SrRuRhP$_{2}$(100) (I-4m2), 3.9 Å film by HSE03 (remark: doubtful) -> D(E) averaged from about 0.2 eV below to about 0.2 eV above E$_{F}$ 0.503 states/eV per atom
Sr$_{3}$NiAg(110) (C2/m), 12.0 Å film by WC -> D(E) averaged from about 0.2 eV below to about 0.2 eV above E$_{F}$ 0.759 states/eV per atom
RhPdAs(100) (P4/nmm), 3.9 Å film by GGA-PBEsol -> D(E) averaged from about 0.2 eV below to about 0.2 eV above E$_{F}$ 0.474 states/eV per atom
Au$_{3}$Cu$_{2}$(001) (C2/m), 13.4 Å film by optB88-vdW -> D(E) averaged from about 0.2 eV below to about 0.2 eV above E$_{F}$ 0.312 states/eV per atom
AuGeTe4, (100) film, about 10 Å thick (on the ordered crystal's own axes) by r²SCAN -> D(E) averaged from about 0.2 eV below to about 0.2 eV above E$_{F}$ 0.609 states/eV per atom
Mg$_{3}$CuAl$_{3}$Ge$_{2}$(10-10) (P-62m), 11.6 Å film by AM05 -> D(E) averaged from about 0.2 eV below to about 0.2 eV above E$_{F}$ 0.266 states/eV per atom
Pd$_{3}$AuZn$_{4}$(110) (P4/mmm), 10.2 Å film by BEEF-vdW (remark: doubtful) -> D(E) averaged from about 0.2 eV below to about 0.2 eV above E$_{F}$ 0.313 states/eV per atom
ScTa$_{2}$Ru (Immm) by HSE -> D(E) averaged from about 0.2 eV below to about 0.2 eV above E$_{F}$ 0.577 states/eV per atom, average electron speed at the Fermi level 4.587 10⁵ m/s
Ta5Mo2, (001) film, about 14 Å thick ({310} on the underlying cubic axes), with Hf for the outermost Ta by vdW-DF2 -> D(E) averaged from about 0.2 eV below to about 0.2 eV above E$_{F}$ 1.050 states/eV per atom
Au5Ga2Ge2 (C2/m), (110) surface, 10.5 Å film by r²SCAN -> D(E) averaged from about 0.2 eV below to about 0.2 eV above E$_{F}$ 0.323 states/eV per atom
Mn3B4 (Immm) by HSE03 -> D(E) averaged from about 0.2 eV below to about 0.2 eV above E$_{F}$ 0.212 states/eV per atom, spin polarization P close to the Fermi level 1.02 %, maximum local spin moment 2.824 Bohr magnetons; vs experiment: ordered moment 2.92 μB (powder, for Mn, Mn at 2(c) site, neutron diffraction)
Sr$_{2}$Ag$_{2}$Ge, (010)-oriented slab, about 12 Å thick (on the ordered crystal's own axes), with Zn for the outermost Ag by r²SCAN -> D(E) averaged from about 0.2 eV below to about 0.2 eV above E$_{F}$ 0.399 states/eV per atom
CaYPt$_{2}$(110) (P4/mmm), 4.9 Å film by r2SCAN+SOC -> D(E) averaged from about 0.2 eV below to about 0.2 eV above E$_{F}$ 0.456 states/eV per atom
Si$_{2}$CGe(010) (C2/m), 8.8 Å film by LDA -> D(E) averaged from about 0.2 eV below to about 0.2 eV above E$_{F}$ 0.302 states/eV per atom
Fe$_{2}$AlSi(110) (P4/mmm), 7.9 Å film by LDA -> D(E) averaged from about 0.2 eV below to about 0.2 eV above E$_{F}$ 0.955 states/eV per atom, spin polarization P close to the Fermi level -39.98 %, maximum local spin moment 1.385 Bohr magnetons
Na$_{2}$IrO$_{4}$(001) (C2/m), 5.2 Å film by r²SCAN -> D(E) averaged from about 0.2 eV below to about 0.2 eV above E$_{F}$ 0.445 states/eV per atom, spin polarization P close to the Fermi level 98.95 %, maximum local spin moment 0.498 Bohr magnetons
V$_{3}$Mo$_{2}$Cr$_{4}$(10-10) (P-3m1), 7.2 Å film by HSE -> D(E) averaged from about 0.2 eV below to about 0.2 eV above E$_{F}$ 0.548 states/eV per atom
Ca3Mg2Al7, (100) film, about 14 Å thick (on the ordered crystal's own axes), with Ga for the outermost Al by r²SCAN (remark: doubtful: a label or description may not fit the structure that was computed) -> D(E) averaged from about 0.2 eV below to about 0.2 eV above E$_{F}$ 0.408 states/eV per atom
NbMoN$_{2}$(11-20) (P6$_{3}$/mmc), 5.8 Å film by GGA-PBEsol -> D(E) averaged from about 0.2 eV below to about 0.2 eV above E$_{F}$ 0.544 states/eV per atom
NbVB (I4/mmm) by GGA-PBEsol -> D(E) averaged from about 0.2 eV below to about 0.2 eV above E$_{F}$ 0.461 states/eV per atom, Voigt–Reuss–Hill shear modulus 136.2 GPa, Young's modulus (Voigt–Reuss–Hill average) 345.8 GPa, elastic constant C$_{11}$ 374.1 GPa, elastic constant C$_{12}$ 257.9 GPa, elastic constant C$_{13}$ 110.6 GPa
holmium iron boride (HoFe2B2) (I4/mmm), (100) surface plane, thickness t = 3.6 Å by PBEsol+SOC -> D(E) averaged from about 0.2 eV below to about 0.2 eV above E$_{F}$ 1.198 states/eV per atom, maximum local spin moment 3.324 Bohr magnetons, magnitude of the largest atomic orbital magnetic moment 3.651 Bohr magnetons
CaPtAl(100) (Pnma), 7.1 Å film by r2SCAN+D3(BJ)-ATM+SOC -> D(E) averaged from about 0.2 eV below to about 0.2 eV above E$_{F}$ 0.654 states/eV per atom
Sc$_{4}$Ge$_{2}$O(100) (I4/mmm), 8.3 Å film by LDA -> D(E) averaged from about 0.2 eV below to about 0.2 eV above E$_{F}$ 1.059 states/eV per atom
MgAg$_{2}$Cu (I-4m2) by LDA -> D(E) averaged from about 0.2 eV below to about 0.2 eV above E$_{F}$ 0.288 states/eV per atom, average electron speed at the Fermi level 12.51 10⁵ m/s
CrMnSe$_{4}$ (P2/m), two-dimensional structure, 1 layer by HSE -> D(E) averaged from about 0.2 eV below to about 0.2 eV above E$_{F}$ 0.208 states/eV per atom, spin polarization P close to the Fermi level 44.76 %, maximum local spin moment 3.592 Bohr magnetons
LaAg$_{2}$Zn(10-10) (R-3m), 7.9 Å film by HSE -> D(E) averaged from about 0.2 eV below to about 0.2 eV above E$_{F}$ 0.603 states/eV per atom
AuCu$_{3}$In(100) (Imma), 8.2 Å film by r2SCAN+SOC -> D(E) averaged from about 0.2 eV below to about 0.2 eV above E$_{F}$ 0.316 states/eV per atom
CaCu$_{2}$As$_{2}$(11-20) (P-3m1), 8.0 Å film by HSE -> D(E) averaged from about 0.2 eV below to about 0.2 eV above E$_{F}$ 0.437 states/eV per atom
TiRh$_{3}$, (111)-oriented slab, about 13 Å thick, with Ir for the outermost Rh by r²SCAN -> D(E) averaged from about 0.2 eV below to about 0.2 eV above E$_{F}$ 0.949 states/eV per atom
RuB (P6$_{3}$/mmc) by vdW-DF-C09 -> D(E) averaged from about 0.2 eV below to about 0.2 eV above E$_{F}$ 0.256 states/eV per atom, average electron speed at the Fermi level 6.658 10⁵ m/s
Fe3Pt (P63/mmc), (0001) surface, 10.6 Å film by GGA-PBEsol -> D(E) averaged from about 0.2 eV below to about 0.2 eV above E$_{F}$ 1.207 states/eV per atom, maximum local spin moment 2.832 Bohr magnetons
niobium tungsten telluride (NbWTe4) (Cm), free-standing 2D crystal, number of layers: 2 by rev-vdW-DF2 -> D(E) averaged from about 0.2 eV below to about 0.2 eV above E$_{F}$ 0.591 states/eV per atom